{"formula": "rhombohedral ordered Sc0.5Al0.5N", "sg": "No. 160", "case": "(0001) plane strained biaxially by +3%, remaining dimensions unchanged", "xc": "PET-OMAD-S (machine-learned potential)", "lowest zone-center optical phonon frequency (negative if imaginary) [cm⁻¹]": 179.2}
{"formula": "Cu2CdSnSeTe3", "sg": "Cm", "case": "+1.5% uniaxial strain along [010]", "xc": "r2SCAN", "lowest zone-center optical phonon frequency (negative if imaginary) [cm⁻¹]": 45.09}
{"formula": "tetragonal Cs2SnCl2I2", "sg": "No. 139", "case": "biaxially strained by -0.8% in the (100) plane", "xc": "PBEsol", "lowest zone-center optical phonon frequency (negative if imaginary) [cm⁻¹]": 25.14}
{"formula": "Mn2FeNi", "sg": "Pmm2", "case": "at 6 GPa", "xc": "HSE06", "lowest zone-center optical phonon frequency (negative if imaginary) [cm⁻¹]": 151.4}
{"formula": "tetragonal Sr2Fe2OSe2F2", "sg": "No. 139", "case": "8 GPa", "xc": "r2SCAN", "lowest zone-center optical phonon frequency (negative if imaginary) [cm⁻¹]": 95.81}
{"formula": "rhombohedral ordered Ga0.4In0.6N", "sg": "No. 160", "xc": "PBEsol", "lowest zone-center optical phonon frequency (negative if imaginary) [cm⁻¹]": 55.10}
{"formula": "3R-gallium monoselenide", "xc": "rVV10", "lowest zone-center optical phonon frequency (negative if imaginary) [cm⁻¹]": 54.78}
{"formula": "MgSc3O", "sg": "Pm-3m", "case": "+1.5% shear strain between [110] and [001]", "xc": "HSE06", "lowest zone-center optical phonon frequency (negative if imaginary) [cm⁻¹]": 213.2}
{"formula": "rhombohedral In5N4P", "sg": "No. 160", "xc": "GFN1-xTB (tight binding)", "lowest zone-center optical phonon frequency (negative if imaginary) [cm⁻¹]": 32.48}
{"formula": "tetragonal Na2CdSnO4", "sg": "No. 82", "xc": "PBEsol", "lowest zone-center optical phonon frequency (negative if imaginary) [cm⁻¹]": 115.1, "mean clamped-ion dielectric constant": 3.692, "mean long-wavelength refractive index": 1.921, "signed birefringence (nε − nω)": 0.079}
{"formula": "rhombohedral Cd4HgSSe4", "sg": "No. 160", "case": "biaxially strained by +1.6% in the (0001) plane", "xc": "HSE06", "lowest zone-center optical phonon frequency (negative if imaginary) [cm⁻¹]": 22.63}
{"formula": "tetragonal RhPt", "sg": "No. 123", "xc": "HSE06", "lowest zone-center optical phonon frequency (negative if imaginary) [cm⁻¹]": 170.3}
{"formula": "tetragonal SrRhSi", "sg": "No. 129", "xc": "PBEsol", "lowest zone-center optical phonon frequency (negative if imaginary) [cm⁻¹]": 96.09}
{"formula": "TiIr2Al", "sg": "Fm-3m", "xc": "PBEsol", "lowest zone-center optical phonon frequency (negative if imaginary) [cm⁻¹]": 64.72}
{"formula": "stannite Cu2CdSnSe4", "sg": "I-42m", "case": "-3.6% biaxial strain in the (100) plane", "xc": "PBEsol", "lowest zone-center optical phonon frequency (negative if imaginary) [cm⁻¹]": 33.59}
{"formula": "monoclinic Zr3Ir6Fe2Co", "sg": "No. 12", "xc": "PET-OMat-S (machine-learned potential)", "lowest zone-center optical phonon frequency (negative if imaginary) [cm⁻¹]": 75.32}
{"formula": "orthorhombic Ti2Ni2Ga", "sg": "No. 65", "xc": "PBEsol", "lowest zone-center optical phonon frequency (negative if imaginary) [cm⁻¹]": 114.6}
{"formula": "Na2PtSe2", "sg": "Cmc21", "xc": "HSE06", "lowest zone-center optical phonon frequency (negative if imaginary) [cm⁻¹]": 19.02}
{"formula": "Y2ZnGa", "sg": "Amm2", "xc": "HSE06", "lowest zone-center optical phonon frequency (negative if imaginary) [cm⁻¹]": 108.0}
{"formula": "tetragonal Pb3ZrTi2O9", "sg": "No. 99", "xc": "PBEsol", "remark": "doubtful: it relaxed to a cell whose proportions differ from the given one's by over 8%", "lowest zone-center optical phonon frequency (negative if imaginary) [cm⁻¹]": 32.59, "mean clamped-ion dielectric constant": 6.837, "mean long-wavelength refractive index": 2.615, "signed birefringence (nε − nω)": -0.089}
{"formula": "AgAlS2", "sg": "P-4m2", "case": "at 1.5 GPa", "measured": "AgAlS2 (chalcopyrite, I-42d) at ambient pressure: refractive index 2.3", "xc": "LDA", "lowest zone-center optical phonon frequency (negative if imaginary) [cm⁻¹]": 65.49, "mean clamped-ion dielectric constant": 6.240, "mean long-wavelength refractive index": 2.498, "signed birefringence (nε − nω)": 0.133}
{"formula": "tetragonal Ti2SiC", "sg": "No. 123", "case": "+0.5% uniaxial deformation along [100]", "xc": "LDA", "lowest zone-center optical phonon frequency (negative if imaginary) [cm⁻¹]": 67.05}
{"formula": "tetragonal Ir2PtNi", "sg": "No. 119", "xc": "r2SCAN", "lowest zone-center optical phonon frequency (negative if imaginary) [cm⁻¹]": 138.8}
{"formula": "Pt2Mo-type MoNi2", "xc": "HSE06", "lowest zone-center optical phonon frequency (negative if imaginary) [cm⁻¹]": 156.7}